rSCAN predicts that Pt5SSe8Te in P3m1 has a density of states within about 0.4 eV of the Fermi energy of 0.248 states/eV per atom.

LDA (VWN) predicts that Sr2Sc2O5 in P4/mmm (remark: doubtful) has a harmonic mean of the directional hole effective masses of 1.152 mₑ.

DFT (PBEsol) gives Ir2Ni2Ge3Si in Pm (+3% biaxial strain in the (010) plane) a density of states within about 0.2 eV of the Fermi energy of 0.408 states/eV per atom, a strain energy of 15.96 meV atom⁻¹ and a half-trace of the in-plane stress tensor (compression negative) of 4.768 GPa.

r2SCAN+rVV10 predicts that Zr4GeC2Se in P-6m2 has a heat of formation of -1.19 eV atom⁻¹.

r2SCAN meta-GGA gives KAg2PCl6 in R3 (remark: doubtful: it relaxed to a cell whose proportions differ from the given one's by over 8%) a heat of formation of -0.92 eV atom⁻¹.

DFT-LDA predicts that Zr2Zn3Al3 in Pmmm (remark: doubtful: it includes the strain energy of another functional's geometry) has a heat of formation of -0.46 eV atom⁻¹.

r2SCAN meta-GGA predicts that Cd2ZnS2Se in I4mm has a heat of formation of -0.62 eV atom⁻¹.

r2SCAN meta-GGA gives CdZrF6 in P-31c (-1.5% biaxial strain in the (0001) plane) a mean atomic volume of 15.5 A^3/atom.

HSE06 hybrid DFT gives Li2BeSiTe4 in P1 (+1.5% isotropic strain within the (001) plane) a computed VBM–CBM gap of 1.25 eV.

DFT (PBEsol) predicts that CaRuC in P4/nmm (at 6 gigapascals) has a computed VBM–CBM gap of 0.00 eV.

BLYP gives Au3VSSe3 in R3m (remark: doubtful: it includes the strain energy of another functional's geometry) a heat of formation of -0.28 eV atom⁻¹.

EAM (force field) gives Fe4CoAl5 in P4/mmm a lowest ω_opt(Γ) (< 0 if imaginary) of 77.27 1/cm.

r2SCAN meta-GGA predicts that Mg6RhPt5 in Cmmm (-4.5% uniaxial strain along [010]) has a density of states within about 0.4 eV of the Fermi energy of 0.256 states/eV per atom, a strain energy of 7.968 meV atom⁻¹ and a σ (uniaxial, tension positive) of -3.511 GPa.

PET-OMAD-S (machine-learned potential) predicts that vanadyl phosphate in P4/nmm (P4/nmm before relaxation) has an elastic stiffness c44 of 13.79 GPa, a Poisson's ratio ν_H in the Hill approximation of 0.242, a longitudinal wave speed c_L in a polycrystal of 5.371 km s⁻¹, a transverse elastic wave velocity in the polycrystal of 3.134 km s⁻¹ and a θ_D from the mean sound velocity of 452.8 K.

r2SCAN meta-GGA predicts that BeAg2SiTeSe3 in P1 has a computed minimum direct band gap of 1.650 eV.

HSE06 hybrid DFT predicts that Rb2SrCaAsP in Pm (+1.5% uniaxial strain along [100]) has a mean atomic volume of 36.6 A^3/atom.

DFT-LDA gives LaNiRhSn2 in P4/nmm (remark: doubtful: it includes the strain energy of another functional's geometry) a heat of formation of -0.70 eV atom⁻¹.

r2SCAN meta-GGA gives Lu2AuCu in Pmc21 a density of states within about 0.2 eV of the Fermi energy of 0.700 states/eV per atom.

rigid-ion Morse (force field) predicts that Sr4Sn3O10 in I4/mmm has a lowest ω_opt(Γ) (< 0 if imaginary) of 58.00 1/cm.

DFT-LDA gives MoCoSi in Pnma a density of states within about 0.4 eV of the Fermi energy of 0.829 states/eV per atom.

WC predicts that RuNiPtAl in F-43m has a density of states within about 0.2 eV of the Fermi energy of 1.449 states/eV per atom and an average v_F of 1.624 10⁵ m/s.

HSE06 hybrid DFT gives LiScSeTe in R3m a mean atomic volume of 29.3 A^3/atom.

PET-MAD-S 1.6 (machine-learned potential) gives Ta6FeAlGa in P-6 a mean atomic volume of 16.5 A^3/atom.

r2SCAN meta-GGA predicts that TiMoAuAl5 in Pmm2 has a crystal density of 6.403 g cm⁻³, an average nearest-neighbor distance of 2.670 Å, a lattice constant a of 3.696 Å, a lattice parameter b of 3.845 Å, a c lattice constant of 8.682 Å and an average distance from the Ti site to its 12 nearest neighbors of 2.817 Å.

DFT (PBEsol) gives Pt10SeS7 in P1 a mean atomic volume of 16.7 A^3/atom.

r2SCAN meta-GGA predicts that W2CoAg in Pmm2 (at 2 GPa) has a distance from silver to the furthest atom in its first coordination sphere of 2.861 Å and a ΔV/V of -0.800 %.

OFR2 gives Hf3Ga5 in Pmmm (remark: doubtful: it includes the strain energy of another functional's geometry) a heat of formation of -0.46 eV atom⁻¹.

r2SCAN meta-GGA gives potassium tellurate in I4/mmm a θ_D from the mean sound velocity of 428.5 K.

RPA@PBEsol gives InTiTe2 in P4/mmm (remark: doubtful: it includes the strain energy of another functional's geometry) a heat of formation of -0.39 eV atom⁻¹.

HSE06 hybrid DFT gives IrNiCu9Al in P3m1 a computed VBM–CBM gap of 0.00 eV.

HISS predicts that Hg2CdTe3 in P-3m1 has a lowest ω_opt(Γ) (< 0 if imaginary) of -79.92 1/cm.

r2SCAN meta-GGA predicts that CaLaY2Te4 in Imma (ordered Imma structure with 62% unlike-atom pairs) has a density of states within about 0.4 eV of the Fermi energy of 0.537 states/eV per atom and a total-energy difference E − E(ordered P2/m) of 19.68 meV atom⁻¹.